Compound; Space group; Method; Remark; Result
TlPdAuCl6; Cm; HSE06; -; "calculated least direct gap 1.37 eV; calculated band gap with spin-orbit coupling 1.40 eV; calculated least direct gap with spin-orbit coupling 1.43 eV"
Rb2Mg3CdF12; R-3m; HSE06; -; calculated least direct gap 0.75 eV
TlSrNpBr6; P-31c; r²SCAN+U; -; "calculated least direct gap 2.85 eV; calculated band gap with spin-orbit coupling 2.70 eV"
Na2TiSiS5; Cmc21; HSE06; -; "calculated least direct gap 2.17 eV; calculated band gap with spin-orbit coupling 2.16 eV"
BaP2TeO8; C2/m; HSE06; -; "calculated least direct gap 4.28 eV; calculated band gap with spin-orbit coupling 4.08 eV; calculated least direct gap with spin-orbit coupling 4.15 eV"
SrAcAsSe; R3m; HSE06; -; "calculated least direct gap 1.76 eV; calculated band gap with spin-orbit coupling 1.39 eV; calculated least direct gap with spin-orbit coupling 1.68 eV"
Ag2SiS3; Cc; HSE06; -; "calculated least direct gap 2.55 eV; calculated band gap with spin-orbit coupling 2.47 eV"
BaHfSe3; P63/mmc; HSE06; -; "calculated least direct gap 0.19 eV; calculated band gap with spin-orbit coupling 0.19 eV; calculated least direct gap with spin-orbit coupling 0.19 eV"
EuB12H12; P31c; HSE06; -; calculated least direct gap 4.66 eV
LiMo3O8; C2/m; HSE06; -; calculated least direct gap 2.26 eV
RbCr3Se3; P63/m; HSE06; -; calculated least direct gap 1.66 eV
GdSbI6; C2; HSE06; -; "calculated least direct gap 3.12 eV; calculated band gap with spin-orbit coupling 2.68 eV"
K2IrBr2Cl4; I4/mmm; HSE06; -; calculated least direct gap 1.20 eV
In2AlF9; P321; HSE06; -; "calculated least direct gap 7.12 eV; calculated band gap with spin-orbit coupling 6.98 eV"
CsNdHgSe3; Cmcm; HSE06; 4f levels left out; "calculated least direct gap 2.27 eV; calculated band gap with spin-orbit coupling 2.16 eV; calculated least direct gap with spin-orbit coupling 2.16 eV"
FeBeSi; Fdd2; HSE06; -; "calculated least direct gap 1.64 eV; calculated band gap with spin-orbit coupling 1.52 eV"
HgBeSe2; P-4m2; HSE06; -; "calculated least direct gap 1.44 eV; calculated band gap with spin-orbit coupling 1.32 eV; calculated least direct gap with spin-orbit coupling 1.32 eV"
CsSrAsCl6; P312; HSE06; -; "calculated least direct gap 4.61 eV; calculated band gap with spin-orbit coupling 4.43 eV; calculated least direct gap with spin-orbit coupling 4.51 eV"
Mn3PtO8; R-3m; r²SCAN+U+rVV10; -; "calculated least direct gap 1.42 eV; calculated band gap with spin-orbit coupling 1.31 eV"
BaV(PO4)2; P-1; HSE06; -; calculated least direct gap 2.67 eV
Ba2BiCmO6; P21/c; HSE06; -; calculated least direct gap 2.62 eV
InSnMoO6; P42nm; HSE06; -; calculated least direct gap 2.33 eV
Pb2PoS; R-3m; HSE06; -; "calculated least direct gap 0.73 eV; calculated band gap with spin-orbit coupling 0.00 eV"
TlSbH2Cl8; P-1; HSE06; -; "calculated least direct gap 3.22 eV; calculated band gap with spin-orbit coupling 3.18 eV; calculated least direct gap with spin-orbit coupling 3.22 eV"